Task: estimate the r2SCAN+rVV10 result for H2 adsorbed on a full inhibitor layer of methanesulfonic acid (bound by MeSO3H → CH3SO3* + ½ H2; 5.6 per nm²) on bare TiN(100) (1.78 nm² cell).
Answer: d(H_ads–O_surf), shortest 2.54 Å and net Bader charge on the adsorbed molecule 0.00 e